{"formula": "TiAl₃ intermetallic", "sg": "I4/mmm", "case": "bound Br–vacancy pair, with the vacancy on the Al site,, energetically most favorable Al site", "xc": "r2SCAN", "remark": "not checked against measurements", "log10 of the vacancy concentration per host atom required to trap 50% of the Br at 100 °C": -70.0, "log10 of the vacancy concentration per host atom required to trap 50% of the Br at 400 °C": -38.6, "log10 of the vacancy concentration per host atom required to trap 50% of the Br at 800 °C": -24.1}
{"formula": "fourth intermediate in the aqueous cleavage of the Ti-N bond of Ti(OOH)(OH)2-NHTi(OH)3 (a cluster model of titanium nitride in peroxide) by HO2⁻ (keeping its O-O bond)", "case": "3 further explicit waters, etchant at 1 mol/L, a path on which the metal first binds the new group; at this point: with the bond whole and a new group other than water on the metal", "xc": "ωB97M-V/SMD//B3LYP-D4", "Wiberg bond order between the central Ti and the leaving N": 0.58, "intrinsic atomic orbital (IAO) charge on the Ti center [e]": 1.43, "leaving N atom charge (IAO) [e]": -0.95}
{"formula": "ScF₃(100) (6-fold coordinated site)", "case": "ligand transfer F* + SiCl2(CH3)2 → Cl* + SiFCl(CH3)2, which hands Cl to a top Sc atom (originally bonded to 6 F), 1.62 nm² surface cell", "xc": "r²SCAN+rVV10", "remark": "not checked against measurements; other bonds change too", "reaction energy from the most strongly bound state found to the separated products [eV]": 1.18}
{"formula": "hydroxylated α-Al₂O₃(0001), with 5.1 terminal OH and 5.1 bridging OH per nm²", "case": "reaction O-H* + InMe3 → O-InMe2* + CH4 (first ligand exchange), 1.37 nm² supercell", "xc": "RPBE//r²SCAN+rVV10", "remark": "not checked against measurements", "reactant E_ad (negative for exothermic adsorption) [eV]": 0.21, "ΔE_rxn (separated reactants → separated products) [eV]": -1.72, "reaction energy from isolated reactants to adsorbed products (before desorption) [eV]": -1.16}
{"formula": "α-cristobalite SiO2(101) with 4.9 F per nm²", "case": "ligand transfer F* + Htfac → tfac* + HF (tfac = trifluoroacetylacetonate), which hands tfac to a top Si atom (originally bonded to 3 O and 1 F), 1.63 nm² cell", "xc": "r²SCAN+rVV10", "remark": "not checked against measurements; the product has a lower form", "ΔE_rxn (separated reactants → separated products) [eV]": 0.99, "energy to desorb the gaseous product [eV]": 0.35}
{"formula": "cation–anion codoped Pca2₁ ZrO₂ (Y on 3.12% of cation sites, H on 1.56% of anion sites)", "case": "zero external stress, one Zr₃₁YO₆₃H SQS supercell, one domain, index 1 for the long axis and 3 for the polar axis, pointing along P relative to fluorite", "xc": "LDA", "remark": "not checked against measurements", "stress-form piezoelectric constant (e33) [C/m2]": -1.73, "stress-form piezoelectric constant (e31) [C/m2]": -1.10, "stress-form piezoelectric constant (e32) [C/m2]": -1.68, "stress-form piezoelectric constant (e15) [C/m2]": -0.16, "stress-form piezoelectric constant (e24) [C/m2]": 0.75}
{"formula": "the aqueous equilibrium [Mo(H2O)6]³⁺ + C2H6O7P2²⁻ ⇌ [Mo(C2H6O7P2)(H2O)4]⁺ + 2 H2O", "case": "ligand, in any protonation state: 1-hydroxyethane-1,1-diphosphonate", "xc": "PBE0-D3(BJ)/SMD//B3LYP-D4 with no outer waters", "remark": "the same calculation in ωB97M-V/SMD missed its lab check; the method's mean absolute error on like measurements is 10.0 log units", "decadic logarithm of the complexation constant at 25 °C": 23.9}
{"formula": "amorphous SrTiO3", "case": "reaction Sr-O + HCl → Sr-Cl + H-O of one molecule with one Sr-O bond, at one 2.48 Å bond picked for a low transition state, with the attacked Sr bonded to 7 O, and the leaving O to 1 Ti and 3 Sr at angles of 96°, 98° and 156° to the bond", "xc": "r²SCAN+rVV10", "remark": "this method missed its lab check on reaction energies; a learned potential made the glass; other bonds change too; the search is unsure in glasses with a metal; the molecule falls apart with no barrier; the attacked bond doesn't fully break", "product-state energy with the free molecule plus empty glass as the zero of energy (negative = more stable) [eV]": -1.92}
{"formula": "InGaZnO4 (R3m) with Sb on 4% of the Zn sites (4.9×10²⁰ cm⁻³)", "case": "crystal with Ga and Zn in separate layers, periodic array of neutral dopants, at the undoped r2SCAN lattice, site symmetry m, no spin-orbit coupling", "xc": "LAK on r²SCAN geometries", "remark": "not checked against measurements", "Fermi energy measured from the bottom of the conduction band for rigid filling of the undoped host bands with as many electrons [eV]": 0.762, "electronic density of states at E_F from the undoped band structure, rigidly filled with the same number of conduction electrons [per eV per cm³]": 1.2e+21}
{"formula": "polar Pca2₁ HfO₂ with cation-site fractions of 3.12% Ca and 6.25% Ta", "case": "fully relaxed, single Hf₂₉Ta₂CaO₆₄ SQS", "xc": "r²SCAN+rVV10", "mass density ρ [g/cm3]": 10.346, "effective infrared-active mode frequency [cm⁻¹]": 309}
{"formula": "bare Ir(111)", "case": "ordered monolayer of the alkyne C20H38 (R-C≡CH → RCC* + ½ H2, R = octadecyl), 3.93 molecules per nm², 1 per cell", "xc": "r²SCAN+rVV10 on rev-vdW-DF2 geometries", "remark": "this kind of calculation missed its lab check; such changes were mostly too negative", "work-function modification Δϕ due to the coating [eV]": -1.88}
{"formula": "unfunctionalized TiN(100)", "case": "ordered monolayer of the phosphonic acid C7H9O3P (R-PO(OH)2 → RPO3H* + ½ H2, R = benzyl)", "xc": "rev-vdW-DF2", "remark": "not checked against measurements; a small difference, which magnifies errors", "incremental reaction energy per added molecule (3.20 → 3.74 nm⁻², negative if exothermic) [eV]": -4.0, "incremental reaction energy per added molecule (3.74 → 4.48 nm⁻², negative if exothermic) [eV]": -2.9}
{"formula": "clean (110)-oriented RuAl surface", "case": "surface Ru atom (bonded to H, 6 Al and 4 Ru; level with the adsorbate-free surface's top heavy atom) beside intact adsorbed (2,4-dimethylpentadienyl)(ethylcyclopentadienyl)ruthenium, surface coverage 1.00 nm⁻²", "xc": "r²SCAN on r²SCAN+rVV10 geometries", "remark": "partly dissociated, with a bond stretched by over 18%", "ground-state q_Bader(Ru) [e]": -1.83, "final-state Bader charge of Ru, including the core-hole charge [e]": -1.65}
{"formula": "cleavage of adsorbed Ti(CH₃)Cl₃ into adsorbed Ti(CH₃)Cl₂ and one Cl adatom on the Si-terminated (021) face of TiSi₂ in the C49 structure (lattice constants ordered a < c < b)", "xc": "harmonic transition-state theory on r²SCAN+rVV10//rev-vdW-DF2", "remark": "the same calculation in rev-vdW-DF2 missed its lab check on barriers; an adsorbed state has a lower form, perhaps behind a barrier; DFT didn't follow the whole path", "log10(k_1/s⁻¹), forward step, T = 200 °C": 10.8, "log10(k_1/s⁻¹), forward step, T = 300 °C": 11.0, "log10(k_1/s⁻¹), forward step, T = 400 °C": 11.2}
{"formula": "NiAl", "sg": "Pm-3m", "case": "randomly placed Ru atoms on Ni sites, 2.8 per 100 lattice sites, or 6% of the Ni sites", "xc": "PBEsol", "d_min(Ru–Ru) [Å]": 2.94, "minimum interatomic distance r_min for Ru-Ni pairs [Å]": 2.83, "minimum interatomic distance r_min for Ru-Al pairs [Å]": 2.48, "d_min(Ni–Ni) [Å]": 2.81, "minimum interatomic distance r_min for Ni-Al pairs [Å]": 2.43, "d_min(Al–Al) [Å]": 2.80}
{"formula": "clean AlN (101̄0)", "case": "reaction Ga(C2H5)3(g) → Ga(C2H5)2* + C2H5* (dissociative adsorption; Ga(C2H5)2 goes to the N atom and C2H5 to the Al atom) at two top atoms that face each other across a trough (bare Al and bare N), 1.23 nm² surface cell", "xc": "r²SCAN+rVV10", "remark": "this method missed its lab check on barriers; a higher saddle may lie on the way", "barrier height referenced to the adsorbed state [eV]": 0.58, "relative energy of the transition state (zero = separated reactants) [eV]": -2.07, "reverse activation barrier E_a(rev) [eV]": 0.30}
{"formula": "Si(100)-(2×1) surface made up of H–Si–Si–OH dimers with all OH groups on one side of the row", "case": "band of the symmetric Mo-O stretch of O bonded to Mo (one mode per cell) at the reacting site before the step O-H* + O-MoO2Cl* → (O)2MoO2* + HCl (earlier: MoO2Cl2 binds at O-H and loses Cl as HCl), cell area 1.2 nm²", "xc": "PBEsol", "remark": "another conformer than in r2SCAN+rVV10", "harmonic frequency [cm⁻¹]": 999}
{"formula": "a-Si₃N₄ surface model with 4.3 NH₂ sites and 4.3 NH sites per nm²", "case": "etch step (*N)2(*NH)Si(OH) + H2O(g) → (*N)2Si(OH)2···*NH2 (H2O adding across the Si-N back bond (to *NH)), Si with O at 1.64 Å and N at 1.71, 1.79 and 1.86 Å in the initial state, 1.16 nm² per cell", "xc": "rev-vdW-DF2//r²SCAN+rVV10", "remark": "not checked against measurements; its edge-sharing tetrahedra may be unusually reactive; one patch of a glass that a learned potential made; one site of one small amorphous model; other bonds change too; the surface is metastable, as it has a lower form", "ΔE_rxn from isolated reactants to product [eV]": -0.99}
{"formula": "titanium aluminum nitride (TiAlN₂)", "sg": "I4₁/amd", "case": "Cd substitutional on Al, alloy with ordered site occupancies", "xc": "PBEsol on r²SCAN geometries", "remark": "not checked against measurements", "Cd impurity formation energy, referenced to bulk Cd and bulk Al [eV]": 4.81}
{"formula": "a-GaZnO (Ga:Zn = 1:2)", "case": "Zn atom (with a share of the trapped electrons; neighbours O at 1.98, 2.04 and 2.23 Å; nearest metal Zn at 2.34 Å; 4.12 Å from the defect) at interstitial H (charge -1; as a hydroxyl; nearest metals Zn at 2.2 Å, Zn at 2.4 Å, Zn at 2.4 Å, Zn at 2.4 Å and Zn at 2.7 Å)", "xc": "LAK on r²SCAN geometries", "remark": "such values missed their lab check; a learned potential made the glass; metals trap two of the electrons, and in HSE06 such forms are almost never as stable as charge +1; includes a lasting rearrangement of the glass", "zinc-67 quadrupolar coupling C_Q [MHz]": 23.0, "quadrupolar asymmetry": 0.85}
{"formula": "polar orthorhombic (Pca21) HfO₂ with Ti on 6.25% of the cation sites", "case": "(001) film, +1% biaxial strain, one Hf₃₀Ti₂O₆₄ SQS", "xc": "r²SCAN+rVV10", "avg. polar displacement of anions vs. ideal fluorite lattice sites [Å]": 0.268, "σ_in-plane, mean (+ tensile, − compressive) [GPa]": 4.2}
{"formula": "amorphous phase of In-Ga-Zn-O with 1:3:6 cation stoichiometry", "case": "O atom (bonded to 1 In, 1 Ga and 1 Zn; 2.65 Å from the defect) at interstitial H (charge +1; as a hydroxyl; nearest metals Ga at 2.5 Å, Zn at 2.6 Å, In at 3.0 Å, Zn at 3.0 Å and Zn at 3.1 Å)", "xc": "HSE06 on r²SCAN geometries", "remark": "such values missed their lab check; a learned potential made the glass", "C_Q (e²qQ/h) of ¹⁷O [MHz]": 4.77}
{"formula": "perovskite SrTiO3 with 4 Ca for Sr and 4 Hf for Ti in 8 formula units", "case": "one quasi-random cell, stress-free, space group P1", "xc": "HSE06 on r²SCAN+rVV10 geometries", "remark": "not checked against measurements", "calculated band-gap energy [eV]": 4.2}
{"formula": "gas-phase dissociative electron attachment e⁻ + AlMe2(OtBu) → AlMe2 + OtBu⁻", "xc": "CCSD(T)//ωB97X-D3(BJ)", "remark": "not checked against measurements", "E_th (thermochemical, 0 K) [eV]": 3.30}